Simulation summary

Calculations on STeW (space group P-3m1) (P-3m1 order with 15% unlike pairs) with PBE+D3(BJ) yield an E − E(P-3m1 order, 10% unlike pairs) of 4.770 meV/atom.